Formula  Symmetry  Case  Theory  Atomic volume [Å³ per atom]
GaHg2CuS4  I-4  -  PET-OMAD-S (machine-learned potential)  21
Zn2GeS4  I-42m  -  DFT-r2SCAN  21
ordered Sr0.25Ca0.75Ge  Cm  +2% uniaxial strain along [100]  DFT-HSE06  26
InAlBaSe2Te2  Ama2  -  PET-MAD-S 1.6 (machine-learned potential)  34